Computed values

| Compound | Case | Functional | Remark | Result |
|---|---|---|---|---|
| P at the Si site with added H near the SiO2/Si(001) interface, interface structure 3 | Si side of interface 1, d = 7.7 Å | HSE | one site in one model; a metastable level; the passivant doesn't stay bonded at the defect; this method missed its lab check | energy of the +1/0 charge transition level above the valence-band maximum of silicon 0.13 eV |
| interstitial H near the HfSiO4/Si(001) interface | 0.2 Å into the amorphous HfSiO4 from interface 2, the lower (001) face of Si against HfSiO4, bonded to 2 Si at charge +1, bonded to 1 Si at charge -1 | HISS | one site in one model; the same calculation in HSE06 missed its lab check | energy of the +1/0 charge transition level above the valence-band maximum of silicon 0.60 eV; energy of the 0/-1 charge transition level above the valence-band maximum of silicon 1.06 eV |